HISS run on WRuNi2 [I-4m2, no. 119] (remark: without LO-TO splitting) finished: top optical phonon = 263 cm⁻¹
HSE03 run on InCu [P63/mmc, no. 194] (remark: without LO-TO splitting) finished: top optical phonon = 240 cm⁻¹
MACE-MPA-0 (machine-learned potential) run on Fe3Ge [Fm-3m, no. 225], +1.2% uniaxial strain along [111] (remark: without LO-TO splitting) finished: top optical phonon = 245 cm⁻¹
MACE-MPA-0 (machine-learned potential) run on Y6BiO12 [R-3, no. 148], -1.6% uniaxial strain along [0001] (remark: without LO-TO splitting) finished: top optical phonon = 613 cm⁻¹
r2SCAN run on AgCuIn2Te4 [I-42m] (remark: without LO-TO splitting) finished: top optical phonon = 175 cm⁻¹
PET-OMat-S (machine-learned potential) run on MoRuRhPt [Pmmm, no. 47] (remark: without LO-TO splitting) finished: top optical phonon = 197 cm⁻¹
MACE-MPA-0 (machine-learned potential) run on TaAuZn2 [Fm-3m, no. 225] (remark: without LO-TO splitting) finished: top optical phonon = 169 cm⁻¹
PBEsol run on Ca2YS3 [P-3m1] (remark: without LO-TO splitting) finished: top optical phonon = 307 cm⁻¹